DFT results

GW (G0W0 from HSE06) predicts that rhombohedral HgGa₄Sb₄Se (R3m, no. 160) has a calculated direct band gap of 0.62 eV, a Z(VBM) of 0.77 and a QP weight at the CBM of 0.78.

r²SCAN+rVV10 gives triclinic RbCuAuCl₆ (P1, no. 1) a calculated direct band gap of 1.38 eV and a calculated electronic band gap Eg with SOC included of 1.16 eV.

GW (G0W0 from r²SCAN) gives tetragonal MgCdZn₂Te₄ (I4̄2m, no. 121) a calculated direct band gap of 2.63 eV, a Z(VBM) of 0.78, a QP weight at the CBM of 0.80, a calculated electronic band gap Eg with SOC included of 2.36 eV and a calculated direct band gap with SOC of 2.36 eV.

DFT-HSE06 gives monoclinic K₃Sr₂US₆ (C2/m, no. 12) a calculated direct band gap of 2.90 eV.